Simulation summary

HfTaNb2C4 in P4mm, neutral Nb vacancy (site 1 of 2), 32-atom cell
functional: r2SCAN
DOS within ~0.4 eV of EF: 0.261 states/eV per atom

CsOs2O6 in I41/amd, No. 141
functional: r2SCAN
DOS within ~0.4 eV of EF: 0.598 states/eV per atom

hexagonal close-packed Mg
functional: PBEsol
DOS within ~0.4 eV of EF: 0.390 states/eV per atom

AuCu2AsSe4 in P-42m, No. 111
functional: PBE
DOS within ~0.4 eV of EF: 0.549 states/eV per atom

h-TiAl2
functional: PBE
DOS within ~0.4 eV of EF: 0.497 states/eV per atom

ScNbSi4 in I4/mmm
functional: PBE
DOS within ~0.4 eV of EF: 0.531 states/eV per atom

InGa in Pm-3m, No. 221
functional: PBEsol
remark: doubtful
DOS within ~0.4 eV of EF: 0.478 states/eV per atom

GeSb2Se2Te2 in R-3m, Br substituting for Se, 1 in 8
functional: TPSS
DOS within ~0.4 eV of EF: 0.322 states/eV per atom

Sn3Ge2Si in P3m1, neutral Ge vacancy (next to 1 Ge and 3 Sn), 24-atom cell
functional: PBEsol
DOS within ~0.4 eV of EF: 0.302 states/eV per atom

CsAg4Se3 in P4/mmm, No. 123, N(Se) center (4-fold site), 1 in 12
functional: vdW-DF-C09
DOS within ~0.4 eV of EF: 0.445 states/eV per atom

ZrTiSi4 in Amm2, neutral Ti vacancy, 30-atom cell
functional: LDA
DOS within ~0.4 eV of EF: 0.266 states/eV per atom

MoTe2 in P21/m
functional: r²SCAN+rVV10
DOS within ~0.4 eV of EF: 0.306 states/eV per atom

La3In4Ge in I4/mcm
functional: optB88-vdW
DOS within ~0.4 eV of EF: 0.661 states/eV per atom

Hf2Ti4C3N3 in P1, neutral Ti-on-Hf antisite (next to 4 C and 2 N), 24-atom cell
functional: PBEsol
DOS within ~0.4 eV of EF: 0.306 states/eV per atom

CSi7 in P-4m2, P substituting for Si (site 2 of 4), 1 in 28
functional: r2SCAN
DOS within ~0.4 eV of EF: 0.107 states/eV per atom

NbWSe3Te in P3m1, No. 156, Bi(Te) center, 25% Bi
functional: rVV10
DOS within ~0.4 eV of EF: 0.398 states/eV per atom

FeCo2Ni in P4/mmm, No. 123
functional: PBEsol
remark: doubtful
DOS within ~0.4 eV of EF: 0.951 states/eV per atom
spin polarization near the Fermi level: -49.43 %

Hf5NbC6 in P-3m1
functional: PBEsol
DOS within ~0.4 eV of EF: 0.209 states/eV per atom

TiCuAl4 in Cmmm, No. 65, Fe(Cu) center, 1 in 4
functional: PBEsol
DOS within ~0.4 eV of EF: 0.502 states/eV per atom

TiNb2N3 in Cmcm, No. 63, Hf(Nb) center (site 1 of 2), 12.5% Hf
functional: PBEsol
DOS within ~0.4 eV of EF: 0.385 states/eV per atom

HfNbV2O8 in Pmmm, No. 47
functional: LDA
DOS within ~0.4 eV of EF: 0.545 states/eV per atom
spin polarization near the Fermi level: 82.20 %
largest atomic spin magnetic moment: 1.152 Bohr magnetons

C49 HfSi2 in Cmcm, neutral C interstitial, 30-atom cell
functional: PBE
DOS within ~0.4 eV of EF: 0.278 states/eV per atom

AgCd2AlTe4 in Pmm2, No. 25, Te(Cd)^0 center, 32-atom cell
functional: r2SCAN
remark: doubtful: the average over energy may be far from the value at the Fermi level itself, and can even change the other way
DOS within ~0.4 eV of EF: 0.024 states/eV per atom

Sc2CuS3Se in P-6m2, Br substituting for Se, 1 in 4
functional: PBE+D3(BJ)
DOS within ~0.4 eV of EF: 0.417 states/eV per atom
spin polarization near the Fermi level: -5.56 %
net spin magnetization integrated over the cell: 0.420 Bohr magnetons
largest atomic spin magnetic moment: 0.051 Bohr magnetons